Task: estimate the HISS result for the Si_Hf substitutional defect near the interface of Hf0.5Zr0.5O2(100) in its orthorhombic phase on amorphous SiO2 (distance into orthorhombic Hf0.5Zr0.5O2 from interface 1: 6.3 Å, site with 7 O bonds) (remark: one site in one model; the same calculation in HSE06 missed its lab check).
Answer: E(0/-2) − Ev, orthorhombic Hf0.5Zr0.5O2 5.80 eV

Task: estimate the TASK result for an interfacial O-vacancy–NH complex at the orthorhombic Hf0.5Zr0.5O2(100)/amorphous Al2O3 interface (z = 0.0 Å into amorphous Al2O3, with z = 0 at interface 1) (remark: one site in one model; the passivant doesn't stay bonded at the defect; the same calculation in HSE06 missed its lab check).
Answer: E(+2/0) − Ev, orthorhombic Hf0.5Zr0.5O2 1.07 eV